## GaAlBN₃ (Imm2)
HSEsol results
computed minimum vertical band gap: 4.649 eV
hole conductivity effective mass (directional harmonic mean): 0.626 m_0